Computed values

When YAgCu (I4mm) is calculated with PET-OMAD-S (machine-learned potential), the cell volume per atom is 18.8 Å3/atom.
When BaVNiAs$_{2}$ (I-4m2, tetragonal) is calculated with DFT (PBEsol), the cell volume per atom is 20.2 Å3/atom.
When SbAlO3 (R3m) is calculated with DFT (PBEsol), the cell volume per atom is 11.2 Å3/atom.
When Hf$_{6}$N$_{5}$ (C2/m, monoclinic) is calculated with PET-MAD-S 1.6 (machine-learned potential), the cell volume per atom is 12.6 Å3/atom.